amorphous SiO2 with 4.1 OH per nm², reaction O-H* + MoOCl4 → O-MoCl4(OH)*, 1.45 nm² cell, gas at 10 Pa by transition-state theory on ωB97M-V//r2SCAN+rVV10 (remark: r2SCAN+rVV10 missed its lab check on sticking probabilities; one patch of a glass that a learned potential made; the slab has a lower form; with estimated vibrations) -> log10 of the rate constant of the reaction from the adsorbed state in s⁻¹ (250 °C) 2.1